Task: estimate the HSE06 result for CoAl3 (space group P42/mnm).
Answer: calculated band gap 0.00 eV

Task: estimate the vdW-DF result for CoPt3 (110) (space group Pmmm, no. 47) (6.6 Å film).
Answer: density of states within about 0.2 eV of the Fermi level 1.424 states/eV per atom and largest spin moment on one atom 2.064 μB

Q: What does PBEsol give for a (0001)-oriented slab of Sc2Ni6Si (about 11 Å thick (on the ordered crystal's own axes))?
A: The density of states within about 0.2 eV of the Fermi level is 0.460 states/eV per atom.

Task: estimate the r2SCAN+D3(BJ) result for a Hg-on-Cd substitution (HgCd) in CdZn4SeTe4 (space group Cm, no. 8) (1 in 5) (remark: doubtful: it includes the strain energy of another functional's geometry).
Answer: substitution energy 0.84 eV

Task: estimate the SG4 result for a Lu-on-Sc substitution (LuSc) in ScHCl (space group R-3m, no. 166) (1 in 8) (remark: doubtful: it includes the strain energy of another functional's geometry).
Answer: substitution energy 0.10 eV

Task: estimate the r2SCAN+rVV10 result for a neutral Sn vacancy defect (VSn) (next to 6 In and 6 Sn) in In4Sn5 (space group I4/mmm, no. 139) (27-atom cell).
Answer: density of states within about 0.4 eV of the Fermi level 0.468 states/eV per atom

Q: What does PET-OMAD-S (machine-learned potential) give for ordered Zr2.5Ti0.5Sn (space group Pm, no. 6)?
A: The formation energy is -0.38 eV/atom.

Task: estimate the PBEsol result for Pb8Se3S3Te2 (space group F222, no. 22) (remark: doubtful: the cell's symmetry or starting geometry may have kept it from a lower structure).
Answer: calculated band gap 0.00 eV

Q: What does HSE06 give for Ba substituting for Y in YGaAl6N8 (space group P-42m) (1 in 4)?
A: The calculated widest gap near the Fermi level is 2.555 eV, the calculated gap between filled and empty levels is 0.476 eV, the net spin moment of the cell is 1 μB and the largest spin moment on one atom is 0.170 μB.

Q: What does SCAN give for a Sb-on-As substitution (SbAs) (site 3 of 4) in In2Ga2Al3As7 (space group Cm, no. 8) (1 in 14) (remark: doubtful: it includes the strain energy of another functional's geometry)?
A: The substitution energy is 0.83 eV.

Q: What does HSE06 give for CeIr2Sn2 (space group P4/nmm) (remark: doubtful: it includes the strain energy of another functional's geometry)?
A: The formation energy is -0.86 eV/atom.

Q: What does HSE12s give for Bi substituting for Sn in Ba2Zn2GeSn (space group P-6m2) (1 in 4)?
A: The density of states within about 0.4 eV of the Fermi level is 0.343 states/eV per atom.

Task: estimate the B1WC result for a neutral Be vacancy defect (VBe) (site 2 of 2) in Be2ZnTe3 (space group Cc, no. 9) (36-atom cell) (remark: doubtful: a hybrid seldom loses a moment, so this one has probably kept a false state from its start).
Answer: calculated widest gap near the Fermi level 2.415 eV, calculated gap between filled and empty levels 0.000 eV, net spin moment of the cell 0.000 μB and largest spin moment on one atom 0.002 μB

Q: What does HSE06 give for a neutral Y vacancy defect (VY) in YGaGe (space group P3m1, no. 156) (24-atom cell, from the pure elements) (remark: doubtful: it includes the strain energy of another functional's geometry)?
A: The formation energy is 3.15 eV.

Q: What does r2SCAN give for a neutral As-on-Sb antisite defect (AsSb) in Zr3Ni4Sb2As2 (space group Fmm2, no. 42) (33-atom cell)?
A: The calculated widest gap near the Fermi level is 0.607 eV and the calculated gap between filled and empty levels is 0.607 eV.

Task: estimate the r2SCAN+SOC result for a neutral Zr vacancy in ScHf2ZrN4 (space group P2/m) (32-atom cell).
Answer: density of states within about 0.4 eV of the Fermi level 0.227 states/eV per atom

Q: What does SCAN+rVV10 give for a neutral Zn vacancy (site 2 of 3) in MgLa2Cu3Zn4 (space group P-4m2) (40-atom cell)?
A: The density of states within about 0.4 eV of the Fermi level is 0.666 states/eV per atom.

Task: estimate the rev-vdW-DF2 result for a neutral P vacancy defect (VP) in Y8GaP3Se4 (space group R-3m, no. 166) (32-atom cell).
Answer: density of states within about 0.4 eV of the Fermi level 0.363 states/eV per atom

Q: What does r2SCAN+D3(BJ) give for a Zn-on-B substitution (site 1 of 3) in AlBN2 (space group Imm2) (12.5% Zn doping) (remark: doubtful: two programs disagree under rev-vdW-DF2)?
A: The lattice constant b is 24.88 Å.

Task: estimate the PET-OMAD-S (machine-learned potential) result for an As-on-C substitution (AsC) (site 1 of 3) in Si4C3Ge (space group Pmn21, no. 31) (1 in 12).
Answer: substitution energy 2.34 eV

Q: What does HSE06 give for the (001) surface of NpS2 (space group P4/nmm) (7.5 Å film)?
A: The calculated band gap is 0.00 eV.

Q: What does SOGGA11 give for Ca4Pt2Pd (space group R-3m, no. 166)?
A: The formation energy is -0.63 eV/atom.

Q: What does PBEsol give for BaCaSb (space group P4/nmm, no. 129)?
A: The formation energy is -0.88 eV/atom.

Task: estimate the SevenNet-l3i5 (machine-learned potential) result for MoRhCo2 (space group P3m1).
Answer: bulk modulus 253 GPa